Computed values

[HSE06 on r2SCAN geometries] amorphous InGaZnO4 of low density (5.53 g/cm³), O atom (bonded to 1 In, 1 Ga and 1 Zn; 2.96 Å from the defect) at interstitial H (charge -1; as H on metal; nearest metals Zn at 1.6 Å, Ga at 2.0 Å, Zn at 3.0 Å, Zn at 3.1 Å and In at 3.2 Å) (remark: such values missed their lab check; a learned potential made the glass; usually not the lowest form at this charge): C_Q (e²qQ/h) of ¹⁷O = 5.20 MHz